* HfRh2Zn [Fm-3m], neutral Rh-on-Hf antisite, 32-atom cell, from the pure elements: PET-OMat-S (machine-learned potential) defect formation energy 3.37 eV
* Hg2Zn2SeTe3 [P3m1], neutral Hg vacancy (next to 1 Se and 3 Te), 32-atom cell, from the pure elements: r2SCAN+D3(BJ)+SOC (remark: doubtful: it includes the strain energy of another functional's geometry) defect formation energy 1.32 eV
* Ti6Ir7Al16 [Fm-3m], neutral Ir vacancy (site 1 of 2), 29-atom cell, from the pure elements: HSE06 hybrid DFT (remark: doubtful: it includes the strain energy of another functional's geometry) defect formation energy 3.06 eV
* Zr2PtPdCu2In2 [P-4m2], neutral In antisite on the Pd site (In_Pd), pure-element reservoirs, 32-atom supercell: PET-OMat-S (machine-learned potential) defect formation energy 1.94 eV